Simulation summary

| Crystal | Space group | Case | Functional | Remark | Result |
|---|---|---|---|---|---|
| Ce-doped antipolar orthorhombic Pbca Hf0.5Zr0.5O2 with 12.5% of the cation sites occupied by Ce | - | in-plane lattice fixed to the polar phase's (111) plane at -2% biaxial strain, most stable orientation of this phase, one Hf14Zr14Ce4O64 special quasirandom structure | r²SCAN+rVV10 | - | ECN(O) 3.4; average length of bonds to O 2.143 Å |
| bare AlN(10-10) surface | - | surface Al atom (bonded to 3 N, and to C of the adsorbate; 0.2 Å above the adsorbate-free surface's top heavy atom) beside reacted SiMe3(NHSiMe3) (split into C5H16NSi2 (on Al and N) and CH3 (on Al)), at a coverage of 0.59/nm² | HSE06 ΔSCF on r²SCAN+rVV10 geometries | its lab check passed, but had no case like this; other products may be lower | Al 2p3/2 CLS relative to the substrate component 0.36 eV |
| elementary step Al(CH3)2ClF* → Al(CH3)ClF* + CH3* on RuAl(110) with mixed Al/Ru termination | - | - | harmonic transition-state theory on r²SCAN+rVV10//rev-vdW-DF2 | the same calculation in rev-vdW-DF2 missed its lab check on barriers; the barrier may be too low, as DFT didn't follow the whole path; the slab's lower magnetic state isn't used | base-10 logarithm of the per-site reverse rate constant in s⁻¹ at 300 °C and unit coverages 5.1 |
| gaseous SnMe2(SiH3) | - | name: dimethyl(silyl)tin | binary-encounter-Bethe (BEB) theory on G0W0 levels//ωB97X-D3(BJ) | not checked against measurements | electron energy at the peak of the ionisation cross section 59 eV |
| amorphous ternary oxide containing indium and zinc in a mole ratio of 1 to 1 | - | O atom (bonded to 2 In and 2 Zn at 1.96 to 2.22 Å), quenched structure 5, no defects | r2SCAN meta-GGA | such values missed their lab check; a learned potential made the glass | nuclear quadrupole coupling constant C_Q of ¹⁷O 3.77 MHz; EFG tensor asymmetry 0.79 |
| gaseous Sc(NH2)(NEtMe)2 | - | name: amidobis(ethylmethylamido)scandium | B2GP-PLYP-D3(BJ)//ωB97X-D3(BJ) | not checked against measurements | vertical ionisation energy (VIE) 7.60 eV; adiabatic ionization potential with rearrangement of the cation 6.84 eV; EA_ad 0.17 eV; E(neutral) − E(anion) at the anion's equilibrium geometry 0.44 eV |
| F2 on anatase TiO2(101) with a fluorinated surface of 5.2 terminal F and 5.2 bridging F per nm² | - | intact molecule, surface coverage 0.86 nm^-2 | r²SCAN+rVV10 | at best metastable, as a reacted form is lower in r2SCAN+rVV10 | surface deformation energy 0.00 eV; ΔE_def of the adsorbate 0.00 eV; interaction energy between the deformed adsorbate and the deformed surface -0.16 eV; non-local van der Waals contribution to the adsorption energy -0.10 eV; change in zero-point energy upon adsorption 0.02 eV; highest normal-mode wavenumber of the adsorbate in the harmonic approximation 1037 cm-1 |
| hexagonal GaN | - | Mn atom occupying a Ga lattice site adjacent to a Zn atom occupying a Ga lattice site, global-minimum configuration found for each charge state | DD-r²SCAN | not checked against measurements | (0/+) thermodynamic transition level above the valence band edge 1.06 eV; pressure derivative of the (+1/0) level position above the valence-band maximum 6 meV/GPa; linear pressure coefficient of E_CBM − ε(+1/0) 32 meV/GPa |
| pristine (0001) face of beta-Si3N4 | - | band of the rock of CH3 bonded to N (mixed with the antisymmetric deformation of CH3 bonded to N; the highest in wavenumber of 3 such; one mode per cell) at the reacting site after the step SiMe3(NMe2) → SiMe3* + NMe2*, simulation cell of 1.5 nm² | DFT (PBEsol) | such values missed their lab check in r2SCAN+rVV10; the product may have lower forms | harmonic vibrational wavenumber ν̃ 1271 cm-1 |
| hafnon (HfSiO4) | - | antisite Si on the Hf sublattice adjacent to antisite Si on the Hf sublattice, charge +1, spin 1/2, about C1 symmetry, nucleus: Hf with 8 O at 2.11 to 2.28 Å, 4.55 Å from the atom with the most spin | HSE06 hybrid DFT | - | atomic spin population (Voronoi partitioning) 0.000 electrons |
| splitting of Zn(C2H5)2* into Zn(C2H5)* and C2H5* on the (0001) face of ruthenium with preadsorbed fluorine at 11.8 × 10¹⁴ cm⁻² | - | A = 1.02 nm² | r²SCAN+rVV10//rev-vdW-DF2 | the same calculation in rev-vdW-DF2 missed its lab check on clean surfaces' barriers; only an estimate, as no saddle converged; a reactant or product has no intact minimum; the clean surface's value is doubtful; it binds differently on the clean surface | change in apparent activation energy relative to the clean surface, both measured from the gas phase -0.69 eV |
| amorphous InGaZnO4 slab bearing 6.9 OH per square nanometer of surface | - | band of the Hf-O stretch of OH bonded to Ga and Hf (one mode per cell) at the reacting site after the step O-HfCl3* + H2O → O-HfCl2(OH)* + HCl (earlier: HfCl4 binds at O-H and loses Cl as HCl), simulation cell of 1.2 nm² | r²SCAN+rVV10 | not checked against measurements; one small patch, and a learned potential made the glass; other bonds also changed, which the equation doesn't show; the product may have lower forms | integrated IR absorption intensity per cell, polarised along the surface normal 11 km/mol |
| the reaction Mo((CH3)3CN)2(N(CH3)2)2* → Mo((CH3)3CN)2(N(CH3)2)* + N(CH3)2* on Mo(110) precovered with 2.3 (CH3)3CN per nm² | - | 1.75 nm² cell | harmonic transition-state theory on RPBE//rev-vdW-DF2 | may be too fast, as any rise to the separated fragments isn't counted; the reactant is unbound in this method, so this means little | log10(k_f/s⁻¹) at 200 °C 6.3; log10(k_f/s⁻¹) at 300 °C 7.5; log10(k_f/s⁻¹) at 400 °C 8.3 |
| HfZrO4 | Pc, monoclinic | Al atom occupying a Zr lattice site adjacent to a W atom occupying a Hf lattice site, polar orthorhombic phase, Hf and Zr in alternate (001) planes, charge 0, spin 1/2, about C1 symmetry, nucleus: Zr with 7 O at 2.03 to 2.31 Å, 3.45 Å from the atom with the most spin | HSE06 hybrid DFT | not checked against measurements | quadrupole interaction constant eQV_zz/h for zirconium-91 20.0 MHz; asymmetry parameter of the electric-field-gradient (EFG) tensor 0.72 |
| oxidative attack of aqueous ClO⁻ on the Si–Ge bond of the SiH3–GeH3 cluster model of SiGe | - | microsolvated by 3 additional waters, 1 mol/L etchant, concerted oxidation | LC-ωPBE-D3(BJ)/SMD//B3LYP-D4 | this method missed its lab check; only the oxidant's O transfer was searched, and its Cl transfer may be much faster; ωB97M-V's barriers for Ge and SiGe are far above those from measured etch rates | Δ‡G at 25 °C (greatest increase from the reactants or any preceding local minimum) 84.4 kJ mol⁻¹; log10 k (Eyring, per bond, k in s⁻¹, 25 °C, 1 M etchant) -2.0 |
| the product complex of the gas-phase ligand exchange Cu(iPr-amd) + Al(C2H5)3 → Cu(C2H5) + Al(iPr-amd)(C2H5)2 | - | singlet; iPr-amd: N,N'-diisopropylacetamidinate | ωB97X-D3(BJ) | - | Cu-H Mayer bond order (extra bond between the reactants) 0.14; length of the additional C-Al bond between the two reactants 2.35 Å; C-Al Mayer bond order (extra bond between the reactants) 0.14; net charge of the first reactant fragment from Hirshfeld population analysis 0.32 e |
| hydroxylated α-Al2O3(0001), with 15.3 bridging OH per nm² | - | C atom (in C4H13AlN; bonded to 3 H and N; one of 2 alike) of the adsorbed product of the step O-H* + AlH3(NEtMe2) → O-AlH2(NEtMe2)* + H2, coverage 0.73 per nm² | HSE06 ΔSCF on r²SCAN+rVV10 geometries | not checked against measurements; the product may have lower forms | core-level C 1s binding-energy shift (relative to C bonded to 3 H and N in gaseous AlH3(NEtMe2)) -1.81 eV |
| Mn_3 cluster on the bare buckled-dimer Si(100) surface in its p(2×2) cell | - | minimum-energy configuration found, non-reacted with the surface | rev-vdW-DF2 | the same calculation in r2SCAN+rVV10 missed its lab check; may include a change of the surface itself; an atom lies within the surface; includes a change of depth between the clusters; the intact adatom is only metastable; the flat form isn't level | E_detach (one atom to an isolated adatom) 0.20 eV |
| peracetic acid-mediated oxidation of the Si–H bond of SiH(GeH3)(OH)-H (a molecular model of SiGe) in water | - | with 3 extra water molecules treated explicitly, 1 mol L⁻¹ etchant, oxidation via a multistep mechanism | ωB97M-V/SMD//B3LYP-D4 | this method missed its lab check | Δ‡G at 25 °C (greatest increase from the reactants or any preceding local minimum) 105.9 kJ mol⁻¹; log10 k (Eyring, per bond, k in s⁻¹, 25 °C, 1 M etchant) -5.8; decimal logarithm of the second-order Eyring rate coefficient per bond in dm³ mol⁻¹ s⁻¹ at 25 °C and infinite dilution -5.8 |
| monoclinic ZrO2 | P21/c, monoclinic | N atom occupying an O lattice site, charge +2, at a 3-fold site of O, C1 symmetry, local vibrational mode: the only one, mainly a stretch of O-N | r2SCAN meta-GGA | its lab check passed, but had no case like this | ω_harm 997 cm-1; localised-mode wavenumber in the harmonic approximation for ¹⁵N rather than ¹⁴N on the defect's N site 978 cm-1; harmonic vibrational frequency with ¹⁸O substituted for ¹⁶O at an O site 1.39 Å from the defect N atom 972 cm-1 |
| gaseous AlMe(OAc) | - | name: (acetato)(methyl)aluminium | binary-encounter-Bethe (BEB) theory on G0W0 levels//ωB97X-D3(BJ) | not checked against measurements | electron energy at the peak of the ionisation cross section 76 eV |
| InN(000-1) with adsorbed H | - | reaction H* + H* → H2(g) (recombinative desorption) at two neighbouring top atoms (N-H and N-H), θ(H) = 3/4, in-plane cell area 1.30 nm² | rev-vdW-DF2//r²SCAN+rVV10 | not checked against measurements; its electronic state is in doubt | energy of reaction to the adsorbed products (desorption not included) 4.65 eV; desorption energy of the volatile product 0.06 eV |
| a-In–Ga–Zn–O with cation ratio In:Ga:Zn = 1:4:1 | - | O atom (neighbours Ga at 1.78 Å (which has 3 O), Zn at 1.94 Å (5 O), Zn at 2.03 Å (5 O); 3.08 Å from the defect) at an O vacancy holding one H (charge 0; as H on metal; the missing O was bonded to 1 In and 2 Ga; nearest metals Ga at 1.7 Å, In at 2.2 Å, Ga at 2.9 Å, Ga at 3.2 Å and Ga at 3.6 Å) | HSE06 on r²SCAN geometries | a learned potential made the glass; it may ionize in a larger cell; this form is never the stable one in HSE06 | s-orbital spin population in the atom's PAW sphere 0.005 electrons; p-electron spin moment of the atom within its PAW sphere 0.080 electrons |
| clean Co(0001) | - | surface Co atom (bonded to 9 Co, and to O of the adsorbate; 0.1 Å above the adsorbate-free surface's top heavy atom) beside intact adsorbed H2O, at a coverage of 1.19/nm² | RPBE ΔSCF on r²SCAN+rVV10 geometries | about the mean of a spin-split line | Co 2p3/2 CLS relative to the substrate component -0.15 eV |
| B1-phase ZnO with Y occupying 4.17% of the cation sites and 2.08% of the cation sites vacant for charge compensation | - | zero external stress, random alloy modelled by one Zn45Y2O48 SQS | DFT-LDA | the same calculation in r2SCAN+rVV10 missed its lab check | E − E_wz 168.7 meV per formula unit |
| unsupported (100) film of bct (P42/mnm) ZnO, 6 cation layers thick | - | 2 HF adsorbed per side per 36 Å², (2×1) surface unit cell, indices of the 5.5 × 5.5 × 3.3 Å bulk cell | one-shot HSE06 on r²SCAN+rVV10 orbitals and geometries | not checked against measurements; sensitive to the arrangement of H | change in ionization potential relative to the bare film (from the bulk VBM, averaged over both surfaces) 1.01 eV |
| bare, unpassivated (001) surface of the C54 polymorph of TiSi2 | - | In atom (bonded to Si of the surface) of reacted InCl3 (split into In (on Si) and 3 × Cl (on Ti)), at a coverage of 0.64/nm² | PBEsol ΔSCF on r²SCAN+rVV10 geometries | not checked against measurements; the thin slab distorts; the surface is metastable, as it has a lower form; other products may be lower | work-function-corrected In 3d5/2 binding energy shift vs. In with 3 bonded Cl neighbours in InCl3 vapour (Φ of the adsorbate-free surface added) -4.78 eV |
| amorphous In-Zn oxide (In:Zn = 5:1) | - | metal atom (of those within 4 Å) whose 1s level changes most at an O vacancy (charge +2) | LAK on r²SCAN geometries | such values missed their lab check; a learned potential made the glass; some sites include a lasting rearrangement of the glass | mean absolute ⁶⁷Zn quadrupolar coupling constant C_Q over 6 sites where that atom is Zn 37.7 MHz; minimum absolute nuclear quadrupole coupling constant C_Q of zinc-67 among 6 sites where that atom is zinc 24.5 MHz; greatest magnitude of C_Q = e²qQ/h for ⁶⁷Zn among 6 sites where the species is Zn 56.1 MHz; 1σ width of the distribution of zinc-67 quadrupolar coupling (C_Q) magnitudes over 6 Zn sites 10.5 MHz |
| zinc-blende GaAs | - | O atom occupying an As lattice site adjacent to the H interstitial, total magnetic moment 1 μB for q = +1 and 0 μB for q = 0, metastable configuration at q = 0 | HSE06 hybrid DFT | one charge is never the lowest (negative U); it has rearranged away from the named sites; one vibration describes it poorly; from an extrapolated curve; such values missed their lab check | mean number of phonons emitted (Huang–Rhys factor) on relaxing in charge state +1 from the charge 0 geometry 69 |
| gas-phase ligand exchange Ti(CH3)2Cp2 + AlCl3 → Ti(CH3)2CpCl + AlCpCl2 | - | - | transition-state theory with Eckart tunneling on r²SCAN-D4//ωB97X-D3(BJ) | not checked against measurements; a lower saddle may exist | base-10 logarithm of the limiting high-pressure rate constant k_∞ in cm³ molecule⁻¹ s⁻¹ at 100 °C -17.3; base-10 logarithm of the limiting high-pressure rate constant k_∞ in cm³ molecule⁻¹ s⁻¹ at 200 °C -16.8; base-10 logarithm of the limiting high-pressure rate constant k_∞ in cm³ molecule⁻¹ s⁻¹ at 300 °C -16.5; base-10 logarithm of the limiting high-pressure rate constant k_∞ in cm³ molecule⁻¹ s⁻¹ at 400 °C -16.2 |
| VN(100), initially unterminated, after 3.0 N/nm² were exchanged for 3 Cl each | - | removal of one surface atom as VCl4(g), cell area 0.67 nm² | rev-vdW-DF2//r²SCAN+rVV10 | not checked against measurements; a rebuilt layer, which a real surface needn't reach; an upper bound; its electronic state is in doubt | E_rem, lowest value among the sites found, any ligands sourced from the surface 2.16 eV |
| amorphous ternary oxide containing indium and gallium in a mole ratio of 3 to 1 | - | O atom (bonded to 3 In and 1 Ga; to 2 In and 1 Ga without the defect; 2.56 Å from the defect) at an O vacancy holding two H (charge +2; as one H on metal and a hydroxyl; the missing O was bonded to 3 In and 1 Ga; nearest metals Ga at 2.0 Å, In at 2.1 Å, In at 2.2 Å, In at 2.4 Å and In at 3.6 Å) | HSE06 on r²SCAN geometries | such values missed their lab check; a learned potential made the glass | nuclear quadrupole coupling constant C_Q of ¹⁷O 3.10 MHz |